* α-cristobalite SiO2(101) surface with 4.9 single silanol groups per nm², band of the rock of CH3 bonded to Si (the 3rd highest in wavenumber of 3 such; one mode per cell) at the reacting site before the step O-SiMe3* + Al2Me6 → O-Al2Me5* + SiMe4 (earlier: SiMe3(NMe2) binds at O-H and loses NMe2 as HNMe2), computational cell 1.6 nm² in area: PBEsol (remark: not checked against measurements) IR intensity per cell from the dynamic dipole normal to the surface 1.6 km/mol